r2SCAN gives NiMo2B2 in Immm a density of states within about 0.2 eV of the Fermi level of 0.355 states/eV per atom, a Drude plasma energy (mean over directions) of 3.371 eV and a resistivity times mean free path, ρλ (mean over directions) of 17.19 10⁻¹⁶ Ω m².

PBEsol gives Zn4AuAg5 in C2 a density of states within about 0.4 eV of the Fermi level of 0.254 states/eV per atom, a highest zone-centre vibration of the computed cell of 190.2 cm⁻¹ and an energy of mixing from Au3Zn2 and Ag3Zn2 in the Immm structure of -7.158 meV/atom.